When hexagonal cadmium(II) selenide (P63mc) (wurtzite, (10-10)[-12-10] shear, all other stress components relaxed) is calculated with r²SCAN (remark: on a coarse k-mesh that may miss the band edges), the band gap (at r2SCAN's highest stress) is 0.87 eV.

We ran HSE06 on r²SCAN geometries on hexagonal indium monophosphide (P63mc) (wurtzite, (0001)[2-1-10] shear, all other stress components relaxed) (remark: on a coarse k-mesh that may miss the band edges) and found that its band gap (at r2SCAN's highest stress) is 0.67 eV.